Relaxed structures from a DFT study of SiH2Cl2 adsorbed on bare Ni(100)

They can include metastable forms and reference structures, such as a clean host or a free molecule. Learned potentials proposed many of the starting structures, and made any amorphous part.

A slab (Cl2H2Ni64Si, net moment 47.8 μB), relaxed in r2SCAN+rVV10 with the first 32 atoms held:
69
Lattice="9.8011 0 0 0 9.8011 0 0 0 26" pbc="T T F"
Ni 1.225 1.225 5
Ni 3.675 1.225 5
Ni 6.126 1.225 5
Ni 8.576 1.225 5
Ni 1.225 3.675 5
Ni 3.675 3.675 5
Ni 6.126 3.675 5
Ni 8.576 3.675 5
Ni 1.225 6.126 5
Ni 3.675 6.126 5
Ni 6.126 6.126 5
Ni 8.576 6.126 5
Ni 1.225 8.576 5
Ni 3.675 8.576 5
Ni 6.126 8.576 5
Ni 8.576 8.576 5
Ni 0 0 6.733
Ni 2.45 0 6.733
Ni 4.901 0 6.733
Ni 7.351 0 6.733
Ni 0 2.45 6.733
Ni 2.45 2.45 6.733
Ni 4.901 2.45 6.733
Ni 7.351 2.45 6.733
Ni 0 4.901 6.733
Ni 2.45 4.901 6.733
Ni 4.901 4.901 6.733
Ni 7.351 4.901 6.733
Ni 0 7.351 6.733
Ni 2.45 7.351 6.733
Ni 4.901 7.351 6.733
Ni 7.351 7.351 6.733
Ni 1.231 3.671 8.432
Ni 1.215 1.221 8.48
Ni 3.682 1.231 8.527
Ni 6.116 1.227 8.493
Ni 8.547 1.231 8.533
Ni 3.679 3.676 8.48
Ni 6.127 3.677 8.476
Ni 8.58 3.673 8.478
Ni 1.235 6.127 8.471
Ni 3.703 6.121 8.532
Ni 6.13 6.129 8.497
Ni 8.555 6.121 8.539
Ni 1.23 8.582 8.462
Ni 3.671 8.575 8.489
Ni 6.122 8.58 8.476
Ni 8.58 8.581 8.483
Ni 2.45 7.351 10.147
Ni 2.419 9.796 10.147
Ni 4.846 0.029 10.216
Ni 7.375 0.023 10.213
Ni 4.849 2.431 10.216
Ni 7.373 2.437 10.213
Ni 0.009 2.452 10.172
Ni 2.418 2.463 10.165
Ni 0.077 4.854 10.229
Ni 2.457 4.895 10.162
Ni 4.886 4.921 10.222
Ni 4.877 7.331 10.225
Ni 0.06 7.384 10.188
Ni 0.005 9.798 10.154
Ni 7.385 4.895 10.265
Ni 7.384 7.358 10.263
H 1.2 3.658 10.864
Si 8.735 6.127 11.613
Cl 6.04 3.598 11.808
Cl 6.032 8.655 11.808
H 8.634 6.151 13.106

A slab (Cl2H2Ni64Si, net moment 47.2 μB), relaxed in r2SCAN+rVV10 with the first 32 atoms held:
69
Lattice="9.8011 0 0 0 9.8011 0 0 0 26" pbc="T T F"
Ni 1.225 1.225 5
Ni 3.675 1.225 5
Ni 6.126 1.225 5
Ni 8.576 1.225 5
Ni 1.225 3.675 5
Ni 3.675 3.675 5
Ni 6.126 3.675 5
Ni 8.576 3.675 5
Ni 1.225 6.126 5
Ni 3.675 6.126 5
Ni 6.126 6.126 5
Ni 8.576 6.126 5
Ni 1.225 8.576 5
Ni 3.675 8.576 5
Ni 6.126 8.576 5
Ni 8.576 8.576 5
Ni 0 0 6.733
Ni 2.45 0 6.733
Ni 4.901 0 6.733
Ni 7.351 0 6.733
Ni 0 2.45 6.733
Ni 2.45 2.45 6.733
Ni 4.901 2.45 6.733
Ni 7.351 2.45 6.733
Ni 0 4.901 6.733
Ni 2.45 4.901 6.733
Ni 4.901 4.901 6.733
Ni 7.351 4.901 6.733
Ni 0 7.351 6.733
Ni 2.45 7.351 6.733
Ni 4.901 7.351 6.733
Ni 7.351 7.351 6.733
Ni 1.235 1.206 8.468
Ni 3.675 1.224 8.476
Ni 6.116 1.206 8.468
Ni 8.576 1.235 8.485
Ni 1.217 3.681 8.485
Ni 3.675 3.661 8.499
Ni 6.135 3.681 8.485
Ni 8.576 3.666 8.517
Ni 1.235 6.148 8.502
Ni 3.675 6.126 8.49
Ni 6.116 6.148 8.502
Ni 8.576 6.116 8.504
Ni 1.223 8.572 8.486
Ni 3.675 8.582 8.497
Ni 6.128 8.572 8.486
Ni 8.576 8.592 8.506
Ni 0.003 0.017 10.176
Ni 2.417 0.036 10.234
Ni 4.934 0.036 10.234
Ni 7.348 0.017 10.176
Ni 0.008 2.442 10.183
Ni 2.418 2.43 10.232
Ni 4.933 2.43 10.232
Ni 7.343 2.442 10.183
Ni 0.004 4.904 10.165
Ni 2.433 4.905 10.192
Ni 4.918 4.905 10.192
Ni 7.346 4.904 10.166
Ni 2.416 7.323 10.226
Ni 4.935 7.323 10.226
Ni 7.361 7.359 10.157
Ni 9.792 7.359 10.157
H 1.219 1.274 10.879
H 6.132 1.274 10.879
Si 3.675 3.671 11.59
Cl 3.675 8.562 11.79
Cl 3.676 3.711 13.638

A slab (Cl2H2Ni64Si, net moment 47.9 μB), relaxed in r2SCAN+rVV10 with the first 32 atoms held:
69
Lattice="9.8011 0 0 0 9.8011 0 0 0 26" pbc="T T F"
Ni 1.225 1.225 5
Ni 3.675 1.225 5
Ni 6.126 1.225 5
Ni 8.576 1.225 5
Ni 1.225 3.675 5
Ni 3.675 3.675 5
Ni 6.126 3.675 5
Ni 8.576 3.675 5
Ni 1.225 6.126 5
Ni 3.675 6.126 5
Ni 6.126 6.126 5
Ni 8.576 6.126 5
Ni 1.225 8.576 5
Ni 3.675 8.576 5
Ni 6.126 8.576 5
Ni 8.576 8.576 5
Ni 0 0 6.733
Ni 2.45 0 6.733
Ni 4.901 0 6.733
Ni 7.351 0 6.733
Ni 0 2.45 6.733
Ni 2.45 2.45 6.733
Ni 4.901 2.45 6.733
Ni 7.351 2.45 6.733
Ni 0 4.901 6.733
Ni 2.45 4.901 6.733
Ni 4.901 4.901 6.733
Ni 7.351 4.901 6.733
Ni 0 7.351 6.733
Ni 2.45 7.351 6.733
Ni 4.901 7.351 6.733
Ni 7.351 7.351 6.733
Ni 1.231 1.226 8.485
Ni 3.687 1.214 8.465
Ni 6.141 1.228 8.48
Ni 8.59 1.241 8.473
Ni 1.227 3.674 8.513
Ni 3.675 3.669 8.485
Ni 6.124 3.678 8.526
Ni 8.577 3.687 8.486
Ni 1.214 6.124 8.486
Ni 3.659 6.112 8.474
Ni 6.115 6.127 8.49
Ni 8.557 6.145 8.474
Ni 1.223 8.578 8.526
Ni 3.672 8.561 8.48
Ni 6.134 8.568 8.534
Ni 8.576 8.586 8.489
Ni 2.483 2.418 10.143
Ni 9.772 4.93 10.138
Ni 2.481 0.006 10.151
Ni 4.9 0 10.192
Ni 7.36 0.041 10.242
Ni 4.895 2.42 10.151
Ni 0.06 2.511 10.22
Ni 7.322 2.503 10.221
Ni 2.389 4.84 10.22
Ni 4.921 4.849 10.215
Ni 7.354 4.913 10.156
Ni 4.859 7.341 10.242
Ni 9.789 7.348 10.156
Ni 2.397 7.379 10.221
Ni 0.051 9.78 10.215
Ni 7.395 7.308 10.294
Si 6.162 8.54 11.63
Cl 8.669 1.331 11.79
Cl 3.573 6.033 11.791
H 7.455 7.246 11.802
H 6.043 8.659 13.112

A slab (Cl2H2Ni64Si, net moment 47.8 μB), relaxed in r2SCAN+rVV10 with the first 32 atoms held:
69
Lattice="9.8011 0 0 0 9.8011 0 0 0 26" pbc="T T F"
Ni 1.225 1.225 5
Ni 3.675 1.225 5
Ni 6.126 1.225 5
Ni 8.576 1.225 5
Ni 1.225 3.675 5
Ni 3.675 3.675 5
Ni 6.126 3.675 5
Ni 8.576 3.675 5
Ni 1.225 6.126 5
Ni 3.675 6.126 5
Ni 6.126 6.126 5
Ni 8.576 6.126 5
Ni 1.225 8.576 5
Ni 3.675 8.576 5
Ni 6.126 8.576 5
Ni 8.576 8.576 5
Ni 0 0 6.733
Ni 2.45 0 6.733
Ni 4.901 0 6.733
Ni 7.351 0 6.733
Ni 0 2.45 6.733
Ni 2.45 2.45 6.733
Ni 4.901 2.45 6.733
Ni 7.351 2.45 6.733
Ni 0 4.901 6.733
Ni 2.45 4.901 6.733
Ni 4.901 4.901 6.733
Ni 7.351 4.901 6.733
Ni 0 7.351 6.733
Ni 2.45 7.351 6.733
Ni 4.901 7.351 6.733
Ni 7.351 7.351 6.733
Ni 8.582 8.581 8.433
Ni 1.232 1.22 8.526
Ni 3.665 1.225 8.493
Ni 6.098 1.219 8.533
Ni 8.566 1.23 8.481
Ni 1.221 3.676 8.489
Ni 3.673 3.673 8.476
Ni 6.131 3.67 8.483
Ni 8.582 3.67 8.462
Ni 1.252 6.131 8.532
Ni 3.68 6.125 8.495
Ni 6.105 6.131 8.54
Ni 8.586 6.125 8.471
Ni 1.229 8.576 8.48
Ni 3.676 8.576 8.475
Ni 6.13 8.578 8.478
Ni 9.772 2.455 10.148
Ni 0 4.901 10.147
Ni 2.398 0.021 10.216
Ni 4.922 0.014 10.213
Ni 2.397 2.424 10.217
Ni 4.926 2.43 10.213
Ni 7.357 2.454 10.154
Ni 2.428 4.923 10.222
Ni 7.411 4.868 10.188
Ni 2.436 7.332 10.222
Ni 0.006 7.357 10.163
Ni 7.428 7.398 10.229
Ni 7.36 9.8 10.172
Ni 9.769 9.79 10.165
Ni 4.934 4.896 10.261
Ni 4.934 7.358 10.266
H 8.554 8.591 10.863
Si 6.282 6.125 11.613
Cl 3.586 3.599 11.804
Cl 3.587 8.652 11.807
H 6.181 6.102 13.106

A slab (Cl2H2Ni64Si, net moment 47.9 μB), relaxed in r2SCAN+rVV10 with the first 32 atoms held:
69
Lattice="9.8011 0 0 0 9.8011 0 0 0 26" pbc="T T F"
Ni 1.225 1.225 5
Ni 3.675 1.225 5
Ni 6.126 1.225 5
Ni 8.576 1.225 5
Ni 1.225 3.675 5
Ni 3.675 3.675 5
Ni 6.126 3.675 5
Ni 8.576 3.675 5
Ni 1.225 6.126 5
Ni 3.675 6.126 5
Ni 6.126 6.126 5
Ni 8.576 6.126 5
Ni 1.225 8.576 5
Ni 3.675 8.576 5
Ni 6.126 8.576 5
Ni 8.576 8.576 5
Ni 0 0 6.733
Ni 2.45 0 6.733
Ni 4.901 0 6.733
Ni 7.351 0 6.733
Ni 0 2.45 6.733
Ni 2.45 2.45 6.733
Ni 4.901 2.45 6.733
Ni 7.351 2.45 6.733
Ni 0 4.901 6.733
Ni 2.45 4.901 6.733
Ni 4.901 4.901 6.733
Ni 7.351 4.901 6.733
Ni 0 7.351 6.733
Ni 2.45 7.351 6.733
Ni 4.901 7.351 6.733
Ni 7.351 7.351 6.733
Ni 1.22 1.227 8.482
Ni 3.657 1.242 8.46
Ni 6.136 1.215 8.476
Ni 8.602 1.224 8.486
Ni 1.241 3.687 8.507
Ni 3.675 3.681 8.481
Ni 6.1 3.686 8.509
Ni 8.581 3.664 8.48
Ni 1.224 6.131 8.488
Ni 3.659 6.121 8.496
Ni 6.126 6.132 8.493
Ni 8.595 6.107 8.49
Ni 1.247 8.571 8.506
Ni 3.682 8.575 8.486
Ni 6.108 8.567 8.517
Ni 8.566 8.576 8.489
Ni 9.786 7.357 10.149
Ni 2.463 0.022 10.161
Ni 4.893 0.022 10.167
Ni 2.495 2.417 10.238
Ni 4.892 2.409 10.236
Ni 7.372 2.408 10.173
Ni 9.769 2.395 10.224
Ni 2.45 4.908 10.248
Ni 7.363 4.9 10.185
Ni 9.76 4.93 10.222
Ni 7.371 7.338 10.156
Ni 2.406 7.407 10.227
Ni 4.947 7.396 10.229
Ni 0.007 9.78 10.15
Ni 7.356 9.794 10.158
Ni 4.911 4.894 10.263
H 3.722 1.231 10.888
Si 6.194 3.603 11.611
Cl 1.148 3.608 11.801
Cl 3.667 6.306 11.817
H 6.173 3.659 13.105

A slab (Cl2H2Ni64Si, net moment 47.8 μB), relaxed in r2SCAN+rVV10 with the first 32 atoms held:
69
Lattice="9.8011 0 0 0 9.8011 0 0 0 26" pbc="T T F"
Ni 1.225 1.225 5
Ni 3.675 1.225 5
Ni 6.126 1.225 5
Ni 8.576 1.225 5
Ni 1.225 3.675 5
Ni 3.675 3.675 5
Ni 6.126 3.675 5
Ni 8.576 3.675 5
Ni 1.225 6.126 5
Ni 3.675 6.126 5
Ni 6.126 6.126 5
Ni 8.576 6.126 5
Ni 1.225 8.576 5
Ni 3.675 8.576 5
Ni 6.126 8.576 5
Ni 8.576 8.576 5
Ni 0 0 6.733
Ni 2.45 0 6.733
Ni 4.901 0 6.733
Ni 7.351 0 6.733
Ni 0 2.45 6.733
Ni 2.45 2.45 6.733
Ni 4.901 2.45 6.733
Ni 7.351 2.45 6.733
Ni 0 4.901 6.733
Ni 2.45 4.901 6.733
Ni 4.901 4.901 6.733
Ni 7.351 4.901 6.733
Ni 0 7.351 6.733
Ni 2.45 7.351 6.733
Ni 4.901 7.351 6.733
Ni 7.351 7.351 6.733
Ni 1.22 8.582 8.433
Ni 1.225 1.229 8.48
Ni 6.125 1.221 8.49
Ni 8.581 1.232 8.526
Ni 3.67 1.252 8.532
Ni 1.225 3.676 8.475
Ni 3.677 3.68 8.496
Ni 6.128 3.673 8.476
Ni 8.577 3.665 8.493
Ni 1.223 6.129 8.478
Ni 3.67 6.105 8.54
Ni 6.131 6.131 8.484
Ni 8.582 6.098 8.531
Ni 3.677 8.586 8.471
Ni 6.131 8.582 8.462
Ni 8.572 8.566 8.48
Ni 4.9 0 10.148
Ni 7.346 9.772 10.149
Ni 2.444 0.007 10.162
Ni 2.469 2.436 10.222
Ni 4.878 2.428 10.223
Ni 7.378 2.397 10.217
Ni 9.781 2.398 10.216
Ni 7.372 4.926 10.214
Ni 9.787 4.922 10.213
Ni 0.001 7.36 10.171
Ni 2.403 7.428 10.229
Ni 4.933 7.412 10.188
Ni 7.348 7.357 10.154
Ni 0.011 9.769 10.166
Ni 2.444 4.934 10.265
Ni 4.906 4.934 10.261
H 1.209 8.552 10.864
Si 3.676 6.283 11.613
Cl 1.148 3.588 11.808
Cl 6.204 3.587 11.805
H 3.698 6.184 13.106

A slab (Cl2H2Ni64Si, net moment 40.8 μB), relaxed in rev-vdW-DF2 with the first 32 atoms held:
69
Lattice="9.8913 0 0 0 9.8913 0 0 0 26.2392" pbc="T T F"
Ni 1.236 1.236 5.046
Ni 3.709 1.236 5.046
Ni 6.182 1.236 5.046
Ni 8.655 1.236 5.046
Ni 1.236 3.709 5.046
Ni 3.709 3.709 5.046
Ni 6.182 3.709 5.046
Ni 8.655 3.709 5.046
Ni 1.236 6.182 5.046
Ni 3.709 6.182 5.046
Ni 6.182 6.182 5.046
Ni 8.655 6.182 5.046
Ni 1.236 8.655 5.046
Ni 3.709 8.655 5.046
Ni 6.182 8.655 5.046
Ni 8.655 8.655 5.046
Ni 0 0 6.795
Ni 2.473 0 6.795
Ni 4.946 0 6.795
Ni 7.419 0 6.795
Ni 0 2.473 6.795
Ni 2.473 2.473 6.795
Ni 4.946 2.473 6.795
Ni 7.419 2.473 6.795
Ni 0 4.946 6.795
Ni 2.473 4.946 6.795
Ni 4.946 4.946 6.795
Ni 7.419 4.946 6.795
Ni 0 7.419 6.795
Ni 2.473 7.419 6.795
Ni 4.946 7.419 6.795
Ni 7.419 7.419 6.795
Ni 1.236 1.233 8.561
Ni 3.715 1.248 8.571
Ni 6.178 1.247 8.571
Ni 8.654 1.233 8.562
Ni 1.238 3.709 8.553
Ni 3.729 3.71 8.593
Ni 6.163 3.709 8.595
Ni 8.651 3.709 8.558
Ni 1.237 6.185 8.561
Ni 3.715 6.171 8.571
Ni 6.179 6.172 8.57
Ni 8.655 6.185 8.561
Ni 1.232 8.655 8.563
Ni 3.701 8.655 8.552
Ni 6.189 8.655 8.552
Ni 8.659 8.655 8.563
Ni 2.45 2.475 10.247
Ni 2.451 4.943 10.248
Ni 4.946 7.445 10.234
Ni 4.946 9.866 10.235
Ni 0 0.002 10.26
Ni 2.473 -0.001 10.254
Ni 0.001 2.475 10.254
Ni 7.441 2.473 10.252
Ni 0.002 4.943 10.254
Ni 7.442 4.946 10.251
Ni 0 7.416 10.26
Ni 2.473 7.419 10.254
Ni 7.417 7.42 10.254
Ni 7.417 9.89 10.254
Ni 4.946 2.445 10.356
Ni 4.947 4.976 10.353
Cl 4.979 2.055 12.829
H 2.597 3.749 12.803
Cl 5.009 5.398 12.83
Si 3.931 3.736 13.458
H 3.944 3.735 14.942

A slab (Cl2H2Ni64Si, net moment 40.5 μB), relaxed in vdW-DF2 with the first 32 atoms held:
69
Lattice="10.2343 0 0 0 10.2343 0 0 0 27.1492" pbc="T T F"
Ni 1.279 1.279 5.221
Ni 3.837 1.279 5.221
Ni 6.397 1.279 5.221
Ni 8.955 1.279 5.221
Ni 1.279 3.837 5.221
Ni 3.837 3.837 5.221
Ni 6.397 3.837 5.221
Ni 8.955 3.837 5.221
Ni 1.279 6.397 5.221
Ni 3.837 6.397 5.221
Ni 6.397 6.397 5.221
Ni 8.955 6.397 5.221
Ni 1.279 8.955 5.221
Ni 3.837 8.955 5.221
Ni 6.397 8.955 5.221
Ni 8.955 8.955 5.221
Ni 0 0 7.031
Ni 2.558 0 7.031
Ni 5.118 0 7.031
Ni 7.676 0 7.031
Ni 0 2.558 7.031
Ni 2.558 2.558 7.031
Ni 5.118 2.558 7.031
Ni 7.676 2.558 7.031
Ni 0 5.118 7.031
Ni 2.558 5.118 7.031
Ni 5.118 5.118 7.031
Ni 7.676 5.118 7.031
Ni 0 7.676 7.031
Ni 2.558 7.676 7.031
Ni 5.118 7.676 7.031
Ni 7.676 7.676 7.031
Ni 1.278 1.277 8.863
Ni 3.839 1.281 8.866
Ni 6.395 1.282 8.867
Ni 8.955 1.278 8.865
Ni 1.278 3.838 8.861
Ni 3.842 3.837 8.867
Ni 6.394 3.837 8.868
Ni 8.955 3.838 8.863
Ni 1.279 6.397 8.864
Ni 3.838 6.396 8.864
Ni 6.398 6.397 8.864
Ni 8.956 6.397 8.865
Ni 1.278 8.955 8.865
Ni 3.836 8.955 8.863
Ni 6.398 8.956 8.863
Ni 8.956 8.955 8.865
Ni 0 0 10.612
Ni 2.559 0 10.611
Ni 7.675 0 10.611
Ni 0 2.559 10.61
Ni 2.551 2.559 10.603
Ni 5.116 2.556 10.626
Ni 7.681 2.559 10.61
Ni 0.002 5.117 10.611
Ni 2.555 5.115 10.607
Ni 5.118 5.123 10.613
Ni 7.681 5.117 10.609
Ni 0 7.675 10.612
Ni 2.559 7.675 10.611
Ni 5.117 7.682 10.607
Ni 7.676 7.676 10.61
Ni 5.117 10.229 10.607
H 2.805 4.243 13.656
Cl 4.96 2.318 13.963
Cl 5.286 5.704 14.029
Si 4.024 4.109 14.468
H 3.776 4.101 15.916

A slab (Cl2H2Ni64Si, net moment 38.2 μB), relaxed in rev-vdW-DF2 with the first 32 atoms held:
69
Lattice="9.8913 0 0 0 9.8913 0 0 0 26.2392" pbc="T T F"
Ni 1.236 1.236 5.046
Ni 3.709 1.236 5.046
Ni 6.182 1.236 5.046
Ni 8.655 1.236 5.046
Ni 1.236 3.709 5.046
Ni 3.709 3.709 5.046
Ni 6.182 3.709 5.046
Ni 8.655 3.709 5.046
Ni 1.236 6.182 5.046
Ni 3.709 6.182 5.046
Ni 6.182 6.182 5.046
Ni 8.655 6.182 5.046
Ni 1.236 8.655 5.046
Ni 3.709 8.655 5.046
Ni 6.182 8.655 5.046
Ni 8.655 8.655 5.046
Ni 0 0 6.795
Ni 2.473 0 6.795
Ni 4.946 0 6.795
Ni 7.419 0 6.795
Ni 0 2.473 6.795
Ni 2.473 2.473 6.795
Ni 4.946 2.473 6.795
Ni 7.419 2.473 6.795
Ni 0 4.946 6.795
Ni 2.473 4.946 6.795
Ni 4.946 4.946 6.795
Ni 7.419 4.946 6.795
Ni 0 7.419 6.795
Ni 2.473 7.419 6.795
Ni 4.946 7.419 6.795
Ni 7.419 7.419 6.795
Ni 6.19 1.228 8.547
Ni 3.696 1.254 8.531
Ni 1.231 1.237 8.554
Ni 8.674 1.234 8.561
Ni 1.25 3.713 8.557
Ni 3.707 3.719 8.56
Ni 6.16 3.718 8.576
Ni 8.661 3.7 8.555
Ni 1.236 6.182 8.56
Ni 3.698 6.178 8.553
Ni 6.179 6.188 8.562
Ni 8.669 6.167 8.56
Ni 1.255 8.648 8.57
Ni 6.169 8.649 8.577
Ni 3.715 8.653 8.553
Ni 8.651 8.653 8.554
Ni 9.876 7.426 10.246
Ni 0.004 9.864 10.249
Ni 2.484 0.014 10.261
Ni 4.938 0.028 10.264
Ni 2.503 2.439 10.323
Ni 4.932 2.44 10.318
Ni 7.436 2.431 10.271
Ni 9.861 2.42 10.301
Ni 2.464 4.952 10.313
Ni 7.435 4.954 10.284
Ni 9.855 4.971 10.301
Ni 7.44 7.41 10.251
Ni 2.438 7.468 10.306
Ni 4.99 7.473 10.306
Ni 7.421 9.88 10.254
Ni 4.946 4.957 10.358
H 3.734 1.233 10.923
Si 6.234 3.659 11.686
Cl 1.143 3.64 11.85
Cl 3.72 6.375 11.866
H 6.223 3.7 13.191

A slab (Cl2H2Ni64Si, net moment 38.4 μB), relaxed in vdW-DF2 with the first 32 atoms held:
69
Lattice="10.2343 0 0 0 10.2343 0 0 0 27.1492" pbc="T T F"
Ni 1.279 1.279 5.221
Ni 3.837 1.279 5.221
Ni 6.397 1.279 5.221
Ni 8.955 1.279 5.221
Ni 1.279 3.837 5.221
Ni 3.837 3.837 5.221
Ni 6.397 3.837 5.221
Ni 8.955 3.837 5.221
Ni 1.279 6.397 5.221
Ni 3.837 6.397 5.221
Ni 6.397 6.397 5.221
Ni 8.955 6.397 5.221
Ni 1.279 8.955 5.221
Ni 3.837 8.955 5.221
Ni 6.397 8.955 5.221
Ni 8.955 8.955 5.221
Ni 0 0 7.031
Ni 2.558 0 7.031
Ni 5.118 0 7.031
Ni 7.676 0 7.031
Ni 0 2.558 7.031
Ni 2.558 2.558 7.031
Ni 5.118 2.558 7.031
Ni 7.676 2.558 7.031
Ni 0 5.118 7.031
Ni 2.558 5.118 7.031
Ni 5.118 5.118 7.031
Ni 7.676 5.118 7.031
Ni 0 7.676 7.031
Ni 2.558 7.676 7.031
Ni 5.118 7.676 7.031
Ni 7.676 7.676 7.031
Ni 1.274 1.282 8.843
Ni 1.277 3.842 8.838
Ni 6.395 3.832 8.836
Ni 8.944 8.961 8.84
Ni 3.824 1.291 8.858
Ni 6.399 1.271 8.852
Ni 8.974 1.297 8.862
Ni 3.841 3.832 8.851
Ni 8.962 3.841 8.855
Ni 1.294 6.407 8.871
Ni 3.821 6.399 8.885
Ni 6.38 6.42 8.863
Ni 8.975 6.384 8.859
Ni 1.293 8.942 8.851
Ni 3.847 8.943 8.875
Ni 6.379 8.95 8.87
Ni 2.522 0.015 10.576
Ni 5.124 0.03 10.637
Ni 7.693 0.001 10.594
Ni 2.581 2.521 10.633
Ni 7.697 2.554 10.646
Ni 2.597 5.121 10.624
Ni 5.121 5.101 10.622
Ni 7.68 5.148 10.637
Ni 7.7 7.682 10.593
Ni 10.21 7.699 10.59
Ni 10.225 10.215 10.586
Ni 5.104 2.534 10.735
Ni 10.195 2.507 10.655
Ni 10.191 5.175 10.655
Ni 2.477 7.688 10.72
Ni 5.2 7.661 10.726
H 4.954 1.258 11.717
Si 6.42 3.862 12.05
Cl 1.235 3.855 12.301
Cl 3.835 7.871 12.568
H 6.435 3.877 13.544
